O-site N in amorphous Ga-Zn mixed oxide ([Ga]:[Zn] = 1:2) by HISS (remark: a learned potential made the glass; not checked against measurements, and a related check on crystals missed) => standard deviation of the ε(+1/-1) transition level across defect sites 0.27 eV, std. dev. among sites of the +1/-1 transition energy level w.r.t. the VBM 0.30 eV
O-site N in amorphous Ga-Zn mixed oxide ([Ga]:[Zn] = 2:1) by DD-PBE0 (remark: a learned potential made the glass; not checked against measurements, and a related check on crystals missed) => standard deviation of the ε(+1/-1) transition level across defect sites 0.22 eV, std. dev. among sites of the +1/-1 transition energy level w.r.t. the VBM 0.29 eV
interstitial H in amorphous In-Ti oxide (In:Ti = 5:1) by DD-PBE0 (remark: a learned potential made the glass; not checked against measurements; single trapped electrons weren't searched, and may be lower in hybrids) => intersite standard deviation of the (+1/-1) level position (hydride centres only in the -1 state) 0.16 eV
N on O's site in amorphous Ga-Zn oxide (Ga:Zn = 5:1) by HSE06 (remark: a learned potential made the glass; not checked against measurements, and a related check on crystals missed; a single hole may be bound too weakly) => standard deviation of the ε(+1/0) transition level across defect sites 0.47 eV, standard deviation of the ε(0/-1) transition level across defect sites 0.23 eV, std. dev. among sites of the +1/0 transition energy level w.r.t. the VBM 0.47 eV, std. dev. among sites of the 0/-1 transition energy level w.r.t. the VBM 0.28 eV
oxygen vacancy (V_O) in amorphous indium tungsten oxide with In:W = 5:1 by HSE06 (remark: a learned potential made the glass; not checked against measurements; the RPA puts such levels lower in energy; single trapped electrons weren't searched, and may be lower in hybrids; leaves out sites that trap nothing; at some sites another trap is over 1 eV lower) => standard deviation of the ε(+2/0) transition level across defect sites 0.49 eV, site-to-site variation (standard deviation) of the +2/0 level, after any energetically favourable hop at each charge 0.47 eV, inter-site standard deviation of the ε(+2/0) transition level, same-site charge states 0.48 eV
hydrogen interstitial defect in a-In-Nb-O, In/Nb = 5/1 by r²SCAN (remark: a learned potential made the glass; not checked against measurements; the RPA puts such levels lower in energy; single trapped electrons weren't searched, and may be lower in hybrids) => intersite standard deviation of the (+1/-1) level position (hydride centres only in the -1 state) 0.16 eV
interstitial H in amorphous In2O3 (in cells of 150 atoms) by HSE06 (remark: a learned potential made the glass; not checked against measurements; the RPA puts such levels lower in energy) => intersite standard deviation of the (+1/-1) level position (hydride centres only in the -1 state) 0.19 eV
interstitial O in amorphous In-Ga-Zn oxide (In:Ga:Zn = 4:1:1) by DD-PBE0 (remark: a learned potential made the glass; not checked against measurements, and a related check on crystals missed) => standard deviation of the ε(0/-2) transition level across defect sites 0.19 eV, std. dev. among sites of the 0/-2 transition energy level w.r.t. the VBM 0.19 eV
oxygen interstitial (O_i) in a-In-Ga-Zn-O with In:Ga:Zn = 10:1:1 by HSE06 (relaxed in HSE06) (remark: a learned potential made the glass; not checked against measurements, and a related check on crystals missed) => standard deviation of the ε(0/-2) transition level across defect sites 0.19 eV, std. dev. among sites of the 0/-2 transition energy level w.r.t. the VBM 0.17 eV